Calculated properties

## Ag4Hg [No. 87]
r²SCAN results
calculated density: 11.60 g/cm^3
signed distance to the hull of all other phases (positive above): 11 meV per atom
density of states at the Fermi level: 0.26 per eV per atom

## CoIn [No. 191]
revTPSS results
calculated density: 8.55 g/cm^3
density of states at the Fermi level: 0.77 per eV per atom